## AuCs3Te2 (No. 167)
r²SCAN+rVV10 results
volume per atom: 51 Å³ per atom

## Ir2TiCaSi (No. 119)
r²SCAN results
ρλ along the worst axis: 15.9 ×10⁻¹⁶ Ω m²

## WLi2SiN4 (No. 82)
r²SCAN results
average partial charge on lithium by Bader partitioning: 0.89 e
average partial charge on tungsten by Bader partitioning: 2.53 e
average partial charge on silicon by Bader partitioning: 3.17 e
average partial charge on nitrogen by Bader partitioning: -1.87 e

## Ga2LaGe2 (No. 164)
r²SCAN results
G: 30.7 GPa
modulus of elasticity in tension: 80.1 GPa
Poisson ratio (ν): 0.30
density ρ: 6.17 g/cm^3
B: 67.7 GPa
A^U: 1.7

## La4AsN2Te2 (No. 12)
r²SCAN+rVV10 results
As 4p electron count per atom (filled states): 3.6
band center ε_4p − E_VBM of occupied As states: -1.36 eV
N 2p electron count per atom (filled states): 3.8
band center ε_2p − E_VBM of occupied N states: -1.47 eV
Te 5s electron count per atom (filled states): 1.7
band center ε_5s − E_VBM of occupied Te states: -10.15 eV

## MoTaSr2O6 (No. 87)
r²SCAN+U results
me* (∥ ab): 0.47 m0

## ScY2Sb3 (No. 12)
r²SCAN+rVV10 results
remark: metallic, and in good metals electrons carry most of the heat
K/μ: 1.66
compressional wave velocity: 4.58 km/s
S-wave velocity VS: 2.65 km/s
average sound speed v_avg: 2.94 km/s
T_Debye: 288 K
κL,min: 0.59 W m-1 K-1

## V6O7F5 (P1)
r²SCAN+U results
conduction-band density-of-states effective mass: 2.2 m0
Nc at 300 K: 8.1e+19 cm^-3
separation between the lowest conduction band and the next one of the same spin: 0.23 eV
energy of the opposite-spin conduction band minimum above the CBM: 1.44 eV
hole mass: 2.3 m0
mh* (DOS): 1.6 m0

## AuAgSr2 (No. 11)
r²SCAN results
volume per atom: 30 Å³ per atom

## ZnAu2Y2 (No. 127)
r²SCAN results
Y 4d electron count per atom (filled states): 2.3
normalized first moment of the occupied Y 4d projected density of states about EF: -2.45 eV
Au 5d electron count per atom (filled states): 9.6
normalized first moment of the occupied Au 5d projected density of states about EF: -5.25 eV
Zn 3d electron count per atom (filled states): 10
normalized first moment of the occupied Zn 3d projected density of states about EF: -7.10 eV

## Fe9Mo2Sc (No. 166)
r²SCAN results
d ln μ/d ln V of the magnetic moment μ: 0.97
B: 166 GPa

## Sr3SbAs2 (No. 189)
HSE results
calculated min. direct gap: 1.29 eV
calculated fundamental gap including spin–orbit effects: 0.21 eV
calculated Eg^dir (with SOC): 1.19 eV